Calculated properties

We ran r2SCAN-D4//ωB97X-D3(BJ) on the gas-phase reaction WF6 + Si(NH2)4 → W(NHSi(NH2)3)F5 + HF (second reactant: a molecular model of an amino group; surface modeled: silicon nitride) (remark: not checked against measurements) and found that its reaction enthalpy at 298 K is 41.7 kJ/mol.
We ran PW6B95-D3(BJ)//ωB97X-D3(BJ) on the gas-phase reaction Al(CH3)3 + Si(OOH)(OSiH3)3 → Al(OOSi(OSiH3)3)(CH3)2 + CH4 (second reactant: a molecular model of a hydroperoxide; surface modeled: silica) (remark: not checked against measurements; the new group bends back onto the metal, which a surface may not allow) and found that its reaction enthalpy at 298 K is -201.5 kJ/mol.
We ran PBE0-D3(BJ) on the gas-phase reaction BMe2(NHiPr) → BHMe2 + HN=CMe2 (remark: not checked against measurements) and found that its reaction enthalpy at 298 K is 223.4 kJ/mol and its reaction entropy at 298 K and 1 bar is 184 J/(mol K).
When the gas-phase oxidative addition Ir(MeCp) + NH3 → IrH(MeCp)(NH2) is calculated with r2SCAN-D4//ωB97X-D3(BJ) (remark: the same calculation in ωB97M-V missed its lab check on transition metals' reaction enthalpies; strong spin-orbit coupling is left out), the reaction enthalpy at 298 K is -305.1 kJ/mol.
When the gas-phase ligand-exchange reaction TaF₅ + SiCl₄ → TaClF₄ + SiCl₃F is calculated with PBE0-D3(BJ)//ωB97X-D3(BJ) (remark: not checked against measurements), the reaction enthalpy at 298 K is -18.6 kJ/mol.
When the vapor-phase conversion of MoBr₄ and CH₃ into MoBr₃ and CH₃Br by an abstraction mechanism is calculated with ωB97M-V//ωB97X-D3(BJ) (remark: this method missed its lab check on transition metals' reaction enthalpies), the reaction enthalpy at 298 K is -33.2 kJ/mol, the Gibbs energy of reaction at 100 °C and 1 bar is -40.3 kJ/mol, the Gibbs energy of reaction at 200 °C and 1 bar is -42.3 kJ/mol, the Gibbs energy of reaction at 300 °C and 1 bar is -44.2 kJ/mol and the Gibbs energy of reaction at 400 °C and 1 bar is -46.0 kJ/mol.
We ran CCSD(T)//PBE0-D3(BJ) on the gas-phase reaction Hf(MeCp)2Me(OMe) + HF → Hf(MeCp)MeF(OMe) + MeCpH (remark: not checked against measurements) and found that its reaction enthalpy at 298 K is -43.8 kJ/mol.
When the gas-phase reaction InH3 + H2S → InH2(SH) + H2 is calculated with r2SCAN-D4//PBE0-D3(BJ) (remark: not checked against measurements), the reaction enthalpy at 298 K is -90.1 kJ/mol.
We ran r2SCAN-D4//PBE0-D3(BJ) on the gas-phase reaction Al(N(CH3)2)2(MeCp) → Al(N(CH3)2)(CH3N)(MeCp) + CH3 (remark: not checked against measurements) and found that its reaction enthalpy at 298 K is 307.5 kJ/mol.
We ran r2SCAN-D4//ωB97X-D3(BJ) on the SiCl(CH₂)(CH₃)₂ + H₂ abstraction channel of the gas-phase H + SiCl(CH₃)₃ reaction and found that its reaction enthalpy at 298 K is -21.1 kJ/mol.
We ran rev-vdW-DF2//PBE0-D3(BJ) on the gas-phase reaction (CH3)3CNH2 → CH3C(CH3)NH2 + CH3 and found that its reaction enthalpy at 298 K is 323.4 kJ/mol.
We ran ωB97M-V//ωB97X-D3(BJ) on the gas-phase reaction WF6 + cyclo[OSiH2OSiH2] → W(OSiH2OSiH2F)F5 (second reactant: a molecular model of a siloxane ring of two Si; surface modeled: silica) (remark: not checked against measurements) and found that its reaction enthalpy at 298 K is -174.3 kJ/mol, its Gibbs energy of reaction at 100 °C and 1 bar is -132.5 kJ/mol, its Gibbs energy of reaction at 200 °C and 1 bar is -119.5 kJ/mol, its Gibbs energy of reaction at 300 °C and 1 bar is -106.4 kJ/mol and its Gibbs energy of reaction at 400 °C and 1 bar is -93.1 kJ/mol.
We ran ωB97M(2)//PBE0-D3(BJ) on the gas-phase reaction Al(Me-amd)I2 → Al(CH3NC(CH3)NCH2)I2 + H (Me-amd: N,N'-dimethylacetamidinate) (remark: not checked against measurements) and found that its reaction enthalpy at 298 K is 376.7 kJ/mol.
We ran CCSD(T)//PBE0-D3(BJ) on the gas-phase reaction AlHCl2 → AlCl2 + H (remark: not checked against measurements) and found that its reaction enthalpy at 298 K is 353.7 kJ/mol.
We ran PBE0-D3(BJ) on the gas-phase reaction AlBrCl2 → AlBrCl + Cl (remark: not checked against measurements) and found that its reaction enthalpy at 298 K is 465.2 kJ/mol and its reaction entropy at 298 K and 1 bar is 138 J/(mol K).
When the gas-phase reaction Ga(NMe2) → GaH + MeN=CH2 is calculated with ωB97M-V//PBE0-D3(BJ) (remark: not checked against measurements), the reaction enthalpy at 298 K is 170.7 kJ/mol, the Gibbs energy of reaction at 298 K and 1 bar is 128 kJ/mol, the Gibbs energy of reaction at 500 K and 1 bar is 98 kJ/mol and the Gibbs energy of reaction at 700 K and 1 bar is 69 kJ/mol.